Task: estimate the GGA-PBE result for the L12 Ir3Nb (111) surface (d_slab = 4.5 Å).
Answer: mean nearest-neighbour distance 2.613 Å, film thickness measured between the outermost atomic centers 2.109 Å and minimum nearest-neighbour distance 2.613 Å

Task: estimate the MACE-MPA-0 (machine-learned potential) result for the rhombohedral CdPbTe2 (11-20) surface in R-3m (d_slab = 4.4 Å).
Answer: surface energy 0.07 J m⁻²

Q: What does rev-vdW-DF2 give for an iron substitutional on niobium in trigonal NbSSe in P-3m1 (site fraction 1/8) (remark: doubtful)?
A: The lattice constant a is 3.358 Å, the length of lattice vector c is 12.26 Å, the mean dopant–neighbour distance over the 6 closest atoms is 2.414 Å and the per-atom volume change ΔV/V0 is -1.595 %.

Q: What does GGA-PBE give for a sulfur substitutional on nitrogen (next to 1 Hf and 5 Ti) in monoclinic ordered Hf0.2Ti0.8N in C2/m (site fraction 1/15)?
A: The DOS within ~0.4 eV of EF is 0.410 states/eV per atom.

Task: estimate the SevenNet-0+D3(BJ) (machine-learned potential) result for a neutral gallium-site vacancy (site 2 of 2) in trigonal GaIn2N3 in P3m1 (pure-element reservoirs, 36-atom supercell).
Answer: E_form 6.73 eV

Task: estimate the r2SCAN meta-GGA result for tetragonal CSiO4 in I4_1md.
Answer: theoretical largest eigenvalue gap in the neighborhood of the Fermi level 5.865 eV and theoretical HOMO-LUMO gap 5.865 eV

Task: estimate the PBE+D3(BJ) result for monoclinic BiSbTe2S in Cm.
Answer: E_f -0.22 eV/atom

Task: estimate the GGA-PBEsol result for the (110) surface of IrNiSi2 in Pmm2 (6.7 Å film).
Answer: surface energy 1.37 J m⁻²

Q: What does rigid-ion Morse (force field) give for Mg2SnZrO6 in I4/m?
A: The highest Γ-point phonon frequency of the simulation cell is 987.4 cm^-1.

Q: What does MACE-MPA-0 (machine-learned potential) give for the NiAs-type nickel bismuthide (10-10) surface (d_slab = 14.5 Å)?
A: The surface energy is 0.70 J m⁻².

Task: estimate the GGA-PBEsol result for the tetragonal SnSi2Ge3 (100) surface in I-4m2 (H-terminated 8.2 Å slab) (remark: doubtful: it includes the strain energy of another functional's geometry).
Answer: surface energy referenced to the bulk and molecular H2 0.282 J m⁻²

Task: estimate the DFT-LDA result for a 2D slab of monoclinic Mo2WS4Se2 in Cm (thickness 1 layer).
Answer: ionisation energy 5.88 eV

Q: What does GGA-PBEsol give for a fluorine substitutional on oxygen in rhombohedral Cu3InO2 in R-3m (site fraction 1/8)?
A: The DOS within ~0.4 eV of EF is 0.168 states/eV per atom.

Task: estimate the WC result for the rock-salt lead(II) sulfide (001) surface (d_slab = 15.0 Å).
Answer: surface energy 0.32 J m⁻²

Q: What does SevenNet-l3i5 (machine-learned potential) give for orthorhombic AlInScY2N5 in Imm2?
A: The highest Γ-point phonon frequency of the simulation cell is 636.5 cm^-1.

Task: estimate the GGA-PBEsol result for Mo substituting for V in CoV2O6 in C2/m (1 in 6) (remark: doubtful: this method may have relaxed the cell to another structure than the given one).
Answer: lattice constant a 9.840 Å, cell length b 3.289 Å, length of lattice vector c 7.033 Å and mean dopant–neighbour distance over the 4 closest atoms 1.805 Å